At the r2SCAN+rVV10 level, Mg2PbF6 (space group P-31m) shows a lowest optical vibration at Γ of 78 cm⁻¹ and a highest vibration at Γ, with the longitudinal shift of 573 cm⁻¹.